Formula & Space group & System & Functional & Computed band gap [eV] & experiment \\
\hline
Cd3Zn2Se2Te3 & Imm2 & +2% (010) biaxial strain & LDA & 0.4 & - \\
Sc4HfNbCo6 & I4/mmm & - & vdW-DF2 & 0.0 & - \\
Ba4HfGe3O12 & P4/mmm & - & GW (G0W0 from HSE06) & 3.9 & - \\
Y2RuZn2 & I4/mmm & - & PBEsol+DMFT & 0.0 & - \\
polar orthorhombic zirconium(IV) oxide & - & +0.5% (010) biaxial strain & HSE06 & 5.5 & unstrained ZrO2 (phase not stated): band gap = 5.8 eV \\
HfSe2 (hafnium(IV) selenide) & R-3m & - & MN12-L & 0.8 & HfSe2 (phase not stated): band gap = 1.13 eV (indirect, bulk) \\
NaCl-type thallium monobromide & - & - & PBEsol & 1.8 & TlBr (CsCl type, Pm-3m): band gap = 2.68 eV (indirect) \\
Al5P2AsSb2 & R3m & - & r2SCANh & 1.2 & - \\
Zn3S2Te & Imm2 & - & DD-r2SCANH & 2.4 & - \\
SiGe & R-3m & - & r2SCAN & 0.5 & Si0.5Ge0.5 (alloy, amorphous): optical gap = 1.45 eV (film, hydrogenated a-Si,Ge:H, about 50 at.% Ge, glow discharge, Tauc plot) \\
WMoRu & P4/nmm & cell parameters taken from NbMoRu & PBEsol & 0.0 & - \\
Bi2Sb4O8S & P-1 & - & DD-r2SCANH & 2.7 & - \\
CsCu & Pm-3m & - & AK13 & 1.4 & - \\
FrRbK2OI2 & I4mm & - & DD-RSH-CAM & 4.1 & - \\
MgZrPd2 & I4/mmm & - & HISS & 0.0 & - \\
SrMg5Te6 & C2/m & - & HSE06 & 1.6 & - \\